First-principles data

## melt-quenched amorphous InGaZnO4 (quench rate 3 K/ps), Ga atom (neighbours O at 1.90, 1.93, 1.94, 1.98 and 1.98 Å; H at 2.11 Å; nearest metal Ga at 2.98 Å; 2.11 Å from the defect) at interstitial H (charge 0; as H on metal; nearest metals Zn at 1.7 Å, Ga at 2.1 Å, Ga at 2.6 Å, In at 2.9 Å and In at 3.3 Å)
DFT-r2SCAN results
remark: a learned potential made the glass; the structure isn't a minimum in HSE06; this method's Ga and In couplings were 30 to 70% too small in two measured radicals; the isotropic part lacks core polarization; this form is never the stable one in HSE06
⁶⁹Ga Fermi-contact hyperfine constant: -73.1 MHz
gallium-69 principal hyperfine value of least magnitude: -62.3 MHz
intermediate-magnitude principal component of the gallium-69 hyperfine interaction: -78.1 MHz
⁶⁹Ga hyperfine coupling Azz (largest-magnitude principal value): -78.7 MHz

## Ga2O3 (amorphous), Ga atom (neighbours O at 1.82, 1.91 and 1.92 Å; nearest metal Ga at 2.84 Å; 2.06 Å from the defect) with the most spin in its sphere at interstitial H (charge 0; as a hydroxyl; nearest metals Ga at 2.1 Å, Ga at 2.4 Å, Ga at 2.6 Å, Ga at 2.9 Å and Ga at 3.4 Å)
HSE06 on r²SCAN geometries results
remark: not checked against measurements; a learned potential made the glass; this method's Ga and In couplings were 30 to 70% too small in two measured radicals; the isotropic part lacks core polarization; this form is never the stable one in HSE06
⁶⁹Ga Fermi-contact hyperfine constant: 2907 MHz
gallium-69 principal hyperfine value of least magnitude: 2818 MHz
intermediate-magnitude principal component of the gallium-69 hyperfine interaction: 2825 MHz
⁶⁹Ga hyperfine coupling Azz (largest-magnitude principal value): 3077 MHz